Calculated properties

According to HSE06, a Si vacancy with added H near the interface of HfO2 on Si(001) (top interface HfO2/Si(001), no. 1, 3.1 Å on the Si side) (remark: one site in one model; this method missed its lab check) has an isotropic 29Si hyperfine splitting constant of the atom bearing the most spin density, in the 0 charge state of -178.6 MHz.